Computed values

Q: What does DFT-r2SCAN give for the strontium ruthenium phosphide Sr2Ru12P7 [P-6, #174]?
A: The small-sphere absorption in water over the 400–700 nm range is 13 μm²/μm³ and the small-sphere absorption in water over the 700–1350 nm range is 4.2 μm²/μm³.

Q: What does r²SCAN+rVV10 shifted to the HSE06 gap give for the barium magnesium uranium sulfide Ba3MgUS6 [R-3c, #167]?
A: The long-wavelength refractive index is 2.23, the optical dielectric constant is 4.95, the real part of the complex refractive index at 589 nm is 2.32, the long-wavelength birefringence is 0.091, the birefringence at 589 nm is 0.115 and the optical absorption edge at 1 μm⁻¹ (direct transitions only) is 2.59 eV.

Task: estimate the DFT-r2SCAN result for NaSc3(H2PO3)6(HPO3)2 [P-1, #2].
Answer: elastic modulus c44 27.1 GPa, elastic modulus c55 18.0 GPa, elastic modulus c66 18.0 GPa, elastic modulus c14 -1.7 GPa, elastic modulus c15 -7.2 GPa and elastic modulus c16 -6.9 GPa

Task: estimate the DFT-r2SCAN result for ordered LaAu2In0.5Ga1.5 [P-4m2, #115].
Answer: density of states at the Fermi level with spin-orbit coupling 0.54 per eV per atom

Task: estimate the DFT-r2SCAN result for intermetallic NbNiPt5 [P4/mmm, #123].
Answer: unscreened Drude ħω_p 4.49 eV, minimum principal-axis bare plasma energy ħω_p,min 4.41 eV, lowest plasmon excitation energy 23.53 eV, solar energy absorption of an opaque layer 41 %, T_vis of a 10 nm film 12 % and hyperbolic window width 0.00 eV

Q: What does DFT-r2SCAN give for the calcium zinc rhodium oxide Ca2ZnRhO6 [P2_1/c, #14]?
A: The average rhodium spin moment with its induced spin polarisation included is 3 μ_B.

Q: What does r²SCAN+rVV10 give for C6H6N2O2 [P2_1/c, #14]?
A: The electric field gradient (EFG) V_zz at oxygen nuclei is -14.7 ×10²¹ V/m², the quadrupole asymmetry parameter for oxygen is 0.28, the magnitude of the O quadrupole coupling constant is 9.11 MHz, the highest-frequency O NQR line is 2.69 MHz, the electric field gradient (EFG) V_zz at nitrogen nuclei is -4.36 ×10²¹ V/m² and the quadrupole asymmetry parameter for nitrogen is 0.50.

Q: What does r²SCAN+rVV10 give for C12H16AgBF4N4O2 [P-4, #81]?
A: The quadrupole asymmetry parameter for fluorine is 0.00.